DFT results

Q: What does SevenNet-0 (machine-learned potential) give for Al$_{3}$Ni$_{2}$CoRu$_{2}$ (R3m)?
A: The G$_{VRH}$ is 44.15 GPa, the VRH-averaged elastic modulus E is 123.2 GPa, the elastic constant C$_{11}$ is 285.4 GPa, the elastic constant C$_{12}$ is 166.2 GPa, the elastic constant C$_{13}$ is 142.3 GPa and the elastic constant C$_{33}$ is 299.5 GPa.

Q: What does r²SCAN give for a Ga$_{2}$Mn$_{2}$Sc$_{2}$C(100) slab (C2/m) (13.0 Å film) (remark: doubtful)?
A: The mean nearest-neighbour distance is 2.209 Å, the z$_{max}$ − z$_{min}$ of the slab's atomic positions is 12.88 Å and the minimum distance between any two atoms is 1.917 Å.

Task: estimate the OFR2 result for VB$_{2}$ (P-3m1).
Answer: density of states within about 0.4 eV of the Fermi energy 0.393 states/eV per atom

Q: What does SCAN give for a RuMg$_{2}$H$_{6}$(111) slab (Fm-3m) (3.8 Å film)?
A: The computed direct band gap is 3.916 eV.